Simulation summary

N7Sc5Y2 (C2/m) was studied in GGA-PBE, where its atomic volume equals 12.5 A^3/atom.